Calculated properties

When the (001) surface of NiSb2 in Pa-3 (6.2 Å film) is calculated with HSE, the theoretical band gap is 0.00 eV. When a slab model of the (110) surface of BaSr$_2$Zn (about 8 Å thick (on the ordered crystal's own axes), with La for the outermost Ba) is calculated with HSE, the theoretical band gap is 0.00 eV. When Sr$_4$Cu$_4$Si$_3$Ge$_5$ in #8 is calculated with HSE, the theoretical band gap is 0.00 eV. When the (100) surface of RbO2F2 in C2/m (10.0 Å film) is calculated with HSE, the theoretical band gap is 0.00 eV.